First-principles data

formula	space group	system	method	remark	result
petříčekite (CuSe₂)	-	-	GGA-PBEsol	-	resistivity ρ at 300 K 25.7 μΩ cm
InSn intermetallic	#123	-	GGA-PBEsol	-	mean density of states in a window of roughly ±0.2 eV centred on EF 0.554 states/eV per atom; ħω_p (directional average) 9.896 eV; basal-plane Drude plasma energy ħω_p 10.28 eV; free-carrier plasma energy in the c direction 9.089 eV; (ρλ)_avg over directions 7.266 10⁻¹⁶ Ω m²; basal-plane resistivity scaling figure of merit (ρ0λ) 6.865 10⁻¹⁶ Ω m²
manganese hafnium nitride MnHfN₂	#156	on the lattice of ZnHfN2	GGA-PBEsol	without LO-TO splitting	ω_max(Γ) 584 cm⁻¹
zirconium molybdenum platinum silicide Zr₃MoPt₂Si₃	#38	-	PET-OMat-S (machine-learned potential)	-	volume 16.7 Å^3/atom